Simulation summary

formula & space group & theory & remark & formation energy [eV/atom] \\
\hline
Ge$_2$MnSc$_2$ & P4/mbm & HSE06 & not the ground state; doubtful: it includes the strain energy of another functional's geometry & -0.75 \\
H$_6$MgSr$_2$ & P$\bar{3}$m1 & WC & doubtful: it includes the strain energy of another functional's geometry & -0.59 \\
C$_3$Hf$_2$V & P$\bar{3}$m1 & r²SCAN & - & -0.91 \\
Sr2Ta2O7 & Cmcm & GGA-PBEsol & - & -3.15 \\
Mn$_5$Si & P$\bar{6}$2m & GGA-PBEsol & - & -0.23 \\
AlAu$_2$Zn$_2$ & Cmc2$_1$ & HSE06 & doubtful: it includes the strain energy of another functional's geometry & -0.27 \\
MoSe$_3$Te$_3$TiZr & Cm & SCAN+rVV10 & doubtful: it includes the strain energy of another functional's geometry & -0.76 \\
AcAsOZn & P4/nmm & GGA-PBEsol & - & -1.89 \\
MgZrO3 & Pnma & LDA & doubtful: it includes the strain energy of another functional's geometry & -3.44 \\
C$_4$MoTi$_2$V & R3m & HSE06 & doubtful: it includes the strain energy of another functional's geometry & -0.63 \\
BaGaPd$_2$ & P6$_3$/mmc & mBEEF & doubtful: it includes the strain energy of another functional's geometry & -0.79 \\
Li6Ce2BiAs3 & Cm & PET-OMat-S (machine-learned potential) & - & -0.86 \\
VCo3Ni2 & C2/m & MS1 & doubtful: it includes the strain energy of another functional's geometry & -0.15 \\
ClHSZr & R3m & mBEEF & doubtful: it includes the strain energy of another functional's geometry & -1.44 \\
Al$_4$C$_4$Ta$_7$Zr & Cm & GGA-PBEsol & - & -0.61 \\
In$_4$PdZn & P4/mmm & r²SCAN+SOC & doubtful: it includes the strain energy of another functional's geometry & -0.26 \\